{"compound": "CdTe:N (F-43m, N_N = 2.3×10²⁰ cm⁻³, 1.56% of Te sites)", "system": "periodically repeated neutral dopants, r2SCAN+rVV10 lattice constants of the pristine host, site symmetry -43m", "method": "r²SCAN", "remark": "not checked against measurements", "average N nearest-neighbor distance [Å]": 2.184, "deviation of the nitrogen position from the ideal site [Å]": 0.00, "average bond length of the replaced host atom before doping [Å]": 2.822}